- Al7ScO12 (R-3, No. 148), partner: Ni(111): r2SCAN+rVV10 work of adhesion to Ni(111) by r2SCAN+rVV10 1.53 J/m², wetting ratio with Ni(111) by r2SCAN+rVV10 0.31